Simulation summary

| formula | symmetry | system | functional | remark | result | experiment |
|---|---|---|---|---|---|---|
| tetragonal AsIn4P3 | P-4m2 | neutral As vacancy, 32-atom simulation cell, with respect to the elemental phases | SevenNet-l3i5+D3(BJ) (machine-learned potential) | - | defect formation energy 2.11 eV | - |
| cubic Mg6O8Si | Fm-3m | Al replacing Mg, site fraction 1/12 | r2SCAN+D4 | - | calculated widest gap near the Fermi level 5.542 eV; calculated gap between filled and empty levels 0.000 eV | - |
| tetragonal Ca4O5Pb | I4 | - | DFT (PBEsol) | - | volume 14.4 Å³/atom | - |
| orthorhombic BaCoGa4 | Pmma | Au replacing Co, site fraction 1/4 | HSE06 hybrid DFT | - | density of states within about 0.4 eV of the Fermi level 0.289 states/eV per atom | - |
| orthorhombic Au2Cr3Pt3 | Cmmm | - | PET-OMat-S (machine-learned potential) | not the ground state | elastic Debye temperature 250.8 K | - |
| HfPtNi4 | F-43m | neutral Hf-on-Ni antisite, 24-atom cell | DFT-LDA | - | density of states within about 0.4 eV of the Fermi level 0.922 states/eV per atom | - |
| Ti3FeRh2 | P4/mmm | (110) surface, 8.2 Å film | DFT-LDA | - | work function 4.53 eV | - |
| tetragonal Ni2PtTi2 | P4/mbm | - | DFT (PBEsol) | without LO-TO splitting | top optical phonon 324 cm-1 | - |
| trigonal Lu2O2Se | P-3m1 | - | HSE06 hybrid DFT | - | volume 16.4 Å³/atom | - |
| monoclinic BaO3Ti(001) surface | C2/c | 11.9-Å-thick slab | HSE06 hybrid DFT | - | electron affinity 1.14 eV | BaO3Ti (phase not stated): electron affinity 3.82 eV (conduction band minimum relative to vacuum) |
| Ta3Au | P4/mmm | - | AM05 | - | density of states within about 0.4 eV of the Fermi level 0.893 states/eV per atom | - |
| CuAlSSe | Cc | Sn substituting for Al, 1 in 10 | r2SCAN meta-GGA | - | net spin moment of the cell 1 μB; largest spin moment on one atom 0.156 μB | - |
| tetragonal AgSc2Zr2 | I4/mmm | - | DFT-LDA | doubtful: it includes the strain energy of another functional's geometry | energy of formation -0.12 eV/atom | - |
| monoclinic In4S3Se3 | C2 | - | HSE06 hybrid DFT | - | calculated band gap 0.65 eV | - |
| InGaS2 | P21/m | (010) surface, 9.2 Å film | HSE06 hybrid DFT | - | surface energy 0.23 J/m2 | - |
| Ti3Ru | Fm-3m | - | DFT (PBEsol) | - | bulk modulus 143 GPa | - |
| L10 HgPt(110) surface | - | 16.8-Å-thick slab | DFT (PBEsol) | - | surface energy 1.12 J/m2 | - |
| orthorhombic CoNiRu2 | Pmmm | - | r2SCAN meta-GGA | - | density of states within about 0.4 eV of the Fermi level 1.165 states/eV per atom; spin polarisation near the Fermi level -4.78 %; largest spin moment on one atom 1.658 μB | - |
| rhombohedral F6HgNi | R-3 | neutral Hg vacancy, 32-atom supercell | DFT (PBEsol) | - | net spin moment of the cell 2 μB; largest spin moment on one atom 0.259 μB | - |
| monoclinic As2In5Sb3 | Cm | - | DFT (PBEsol) | - | volume 31.9 Å³/atom | - |
| tetragonal Ag5Cu3(100) surface | I4mm | 3.9-Å-thick slab | r2SCAN meta-GGA | - | mean distance to the nearest neighbour 2.560 Å; distance between the film's outermost nuclei 2.911 Å; shortest distance between two atoms 2.377 Å | - |
| monoclinic Hf3S3Se2Te | Cm | two-dimensional (2D) nanosheet, 1-layer-thick film | HSE06+D3 | - | calculated band gap 0.73 eV | - |
| MgAg3Zn3 | - | (0001) film, about 9 Å thick (on the ordered crystal's own axes), with Au for the outermost Ag | DFT (PBEsol) | - | work function 4.60 eV | - |
| wolframite-type MgMoO4(110) surface | - | 7.2-Å-thick slab | HSE06 hybrid DFT | - | mean distance to the nearest neighbour 1.805 Å; distance between the film's outermost nuclei 7.637 Å; shortest distance between two atoms 1.715 Å | - |
| pyrite-type N2Pd | - | Zr replacing Pd, site fraction 1/16 | MS-B86bl | doubtful: it includes the strain energy of another functional's geometry | substitution energy -2.71 eV | - |
| orthorhombic FrI3Zn | Cmc21 | - | PET-MAD-S 1.6+D3(BJ) (machine-learned potential) | - | energy of formation -1.36 eV/atom | - |
| monoclinic GdKO3Pd(100) surface | C2/m | 6.3-Å-thick slab | DFT (PBEsol) | - | mean distance to the nearest neighbour 2.202 Å; distance between the film's outermost nuclei 4.073 Å; shortest distance between two atoms 1.960 Å | - |
| rhombohedral In2O5Zn2(11-20) surface | R3m | 3.4-Å-thick slab | N12 | - | ionization energy 5.64 eV | - |
| cubic AgTa3 | Pm-3n | - | r2SCAN+SOC | doubtful: it includes the strain energy of another functional's geometry | energy of formation 0.27 eV/atom | - |
| M-type LuO4Ta | C2/c | P replacing O (3-fold site), site fraction 1/16 | DFT-LDA | doubtful: it includes the strain energy of another functional's geometry | substitution energy 8.25 eV | - |
| L12-ordered Au3Cu(311) surface | - | 4.8-Å-thick slab | WC | - | calculated band gap 0.00 eV | bulk Au3Cu (ordered L1_2, Pm-3m): band gap 0 eV (metallic, no gap) |
| tetragonal MgO4Ti2 | I41/amd | Cd replacing Ti, site fraction 1/8 | HSE06 hybrid DFT | doubtful: the cell isn't fully relaxed | density of states within about 0.4 eV of the Fermi level 0.077 states/eV per atom; spin polarisation near the Fermi level 100 %; net spin moment of the cell 6 μB; largest spin moment on one atom 0.742 μB | - |